| Compound | System | Theory | Remark | Transition level above valence band of amorphous Si3N4 (+2/+1) [eV] | Transition level below conduction band of amorphous Si3N4 (+2/+1) [eV] | Transition level above valence band of amorphous SiO2 (+2/+1) [eV] | Transition level below conduction band of amorphous SiO2 (+2/+1) [eV] |
|---|---|---|---|---|---|---|---|
| near-interface O vacancy in SiO$_2$/Si$_3$N$_4$ | a-SiO$_2$ side, 0.2 Å from interface 2, site with 2 Si nearest neighbors | hybrid DFT (HSE06) | one site in one model; a metastable level; the defect moves or rebonds away from this site; this method missed its lab check | 0.57 | 3.87 | 2.90 | 4.57 |